r²SCAN ΔSCF on r²SCAN+rVV10 geometries run on fluorinated wurtzite ZnO(10-10) (F coverage 11.9 nm⁻²), O atom (bonded to C, and to Zn of the surface; accepting an H bond from O) of intact adsorbed acetylacetone (enol), adsorbate coverage of 0.75 per nm² (remark: its lab check passed, but had no case like this; the surface is metastable, as it has a lower form; at best metastable, as a reacted form is lower; a bond of the surface opens) finished: O 1s core ionization energy (relative to the vacuum level of the surface with no adsorbate, calibrated using one experimental peak) = 538.84 eV, EB(O 1s) − EB(substrate O 1s) = 1.67 eV, initial-state part of BE(O 1s) − BE(substrate O 1s) = 0.52 eV, ΔBE_final(O 1s) vs. substrate peak = 1.15 eV
HSE06 ΔSCF on r²SCAN+rVV10 geometries run on hydroxylated monoclinic HfO2(-111), with 2.3 terminal OH and 2.3 bridging OH per nm², surface O atom (bonded to H and Hf, and to S of the adsorbate; accepting an H bond from O; 0.1 Å above the adsorbate-free surface's top heavy atom) beside intact adsorbed SF4, coverage 0.76 per nm² (remark: its lab check passed, but had no case like this; partly dissociated, with a bond stretched by over 18%; at best metastable, as a reacted form is lower) finished: O 1s core ionization energy (relative to the vacuum level of the surface with no adsorbate, calibrated using one experimental peak) = 537.20 eV, EB(O 1s) − EB(substrate O 1s) = 2.00 eV
PBEsol ΔSCF on r²SCAN+rVV10 geometries run on siloxane-bridged bare (0001) termination of α-quartz SiO2, surface O atom (bonded to Si, and to Hf of the adsorbate; 0.1 Å above the adsorbate-free surface's top heavy atom) beside the adsorbed product of the step HfCl4 → HfCl3* + Cl*, adsorbate coverage of 0.70 per nm² (remark: its lab check passed, but had no case like this; the product may have lower forms) finished: O 1s core ionization energy (relative to the vacuum level of the surface with no adsorbate, calibrated using one experimental peak) = 536.85 eV, EB(O 1s) − EB(substrate O 1s) = -1.44 eV